When RuCr$_3$VMn$_3$ in Pmmm is calculated with r²SCAN (remark: doubtful: the cell and its end members may not have kept one structure), the formation energy referenced to the Pmmm phases of V$_4$Cr$_3$Ru and Mn$_4$Cr$_3$Ru is -7.637 meV/atom.